Calculated properties

| formula | symmetry | system | method | remark | result |
|---|---|---|---|---|---|
| Tl₂MoO₄ | C2 | Pb dopant on a Tl site (Pb_Tl) (6-fold site), 1/8 substitution | r2SCAN+rVV10 | - | net spin moment of the cell 1 μB; largest spin moment on one atom 0.132 μB |
| SrAu₃Sn₃(0 1 0) surface | Pmmn | film 11.2 angstroms in thickness | HSEsol | doubtful: it includes the strain energy of another functional's geometry | surface energy 0.9 J/m2 |
| TiSnSSe₃ | P3m1 | neutral Sn vacancy (V_Sn) (next to 3 S and 3 Se), 36-atom supercell | DFT-LDA | - | calculated gap between filled and empty levels 0.000 eV |
| Hf₈Sn(1 0 0) surface | I4/mmm | film 18.9 angstroms in thickness | DFT (PBEsol) | - | calculated band gap 0.0 eV |
| SrCu₂AsSb | P4/nmm | Bi dopant on a Sb site (Bi_Sb), 1/8 substitution | DFT (r2SCAN) | - | substitution energy 0.6 eV |
| ordered Ga₀.₆Al₀.₄As(1 0 0) surface | I4̄m2 | film 8.0 angstroms in thickness | HSE03 | - | ionization energy 5.4 eV |
| WMo₂SSe₅ | Cm | - | r2SCAN+rVV10 | - | hole mass (harmonic mean over directions) 0.857 m_e |
| Fr₂PdH₆ | Fm3̄m | - | HISS+SOC | - | mean electron mass 1.02 m_e |
| Zr₃Ta₄C₇ | Cm | Hf dopant on a Zr site (Hf_Zr) (site 2 of 3), 1/9 substitution | hybrid DFT (HSE06) | - | substitution energy -0.1 eV |
| CsBaIrH₆ | F4̄3m | neutral native Ba interstitial (Baᵢ), 72-atom supercell | HSEsol | - | calculated widest gap near the Fermi level 3.597 eV; net spin moment of the cell 2 μB; largest spin moment on one atom 0.088 μB |
| ordered Mg₀.₃₇₅Cd₀.₆₂₅Te | Pm | neutral Mg vacancy (V_Mg) (site 3 of 3), 32-atom supercell, referenced to the pure elements | r2SCAN+D3(BJ)-ATM | doubtful: it includes the strain energy of another functional's geometry | defect formation energy 4.2 eV |
| MgSc₂Fe(1 1 0) surface | P4/mmm | film 4.4 angstroms in thickness | HSEsol | - | density of states within about 0.2 eV of the Fermi level 0.661 states/eV per atom; spin polarisation near the Fermi level -17.06 %; largest spin moment on one atom 2.812 μB |
| Y₄RuPt₃(1 1 0) surface | P4/mmm | film 7.3 angstroms in thickness | r2SCAN+SOC | doubtful: it includes the strain energy of another functional's geometry | surface energy 1.4 J/m2 |
| IrPd₇ | Fm3̄m | Co dopant on an Ir site (Co_Ir), 1/4 substitution | MS1 | doubtful | density of states within about 0.4 eV of the Fermi level 1.446 states/eV per atom |
| Mg₂MoInO₆ | R3 | Ca dopant on a Mg site (Ca_Mg) (site 1 of 2), 1/8 substitution | DFT (r2SCAN) | - | lattice constant a 5.285 Å; lattice constant c 14.05 Å; mean distance from the doped site to its 6 nearest neighbours 2.281 Å; change in volume per atom 2.205 % |
| Ir₃Pt(1 0 0) surface | I4/mmm | film 5.8 angstroms in thickness | hybrid DFT (HSE06) | doubtful: it includes the strain energy of another functional's geometry | surface energy 3.0 J/m2 |
| SrPd4Al8 | C2/m | Au substituting for Pd, 1 in 8 | OFR2 | - | density of states within about 0.4 eV of the Fermi level 0.270 states/eV per atom |
| TiNb₂Ge₆ | C222 | - | DFT (r2SCAN) | - | volume 16 Å³/atom |
| In2PbF4 | I4/mmm | sheet, 1 layer | rVV10 | - | cleavage energy 0.4 J/m2 |
| Tl₂PdClBr₃(0 1 0) surface | Amm2 | film 10.1 angstroms in thickness | mBEEF | doubtful: it includes the strain energy of another functional's geometry | surface energy 0.2 J/m2 |
| BaInSb | Pnma | - | hybrid DFT (HSE06) | - | calculated band gap 0.0 eV |
| Ni₆AuZn₅(0 0 1) surface | P2/m | film 18.7 angstroms in thickness | MACE-MPA-0 (machine-learned potential) | doubtful: the cell's symmetry or starting geometry may have kept it from a lower structure | surface energy 1.4 J/m2 |
| Ti₂IrGe₂ | C2/m | Sb dopant on a Ge site (Sb_Ge) (4-fold site), 1/12 substitution | DFT (r2SCAN) | - | lattice constant a 9.670 Å; lattice constant b 3.930 Å; lattice constant c 9.522 Å; mean distance from the doped site to its 4 nearest neighbours 2.584 Å; change in volume per atom 1.720 % |
| MgAl₆HfN₈ | C2/m | In dopant on an Al site (In_Al) (site 1 of 3), 1/12 substitution | B1WC | - | calculated widest gap near the Fermi level 2.576 eV; calculated gap between filled and empty levels 2.576 eV |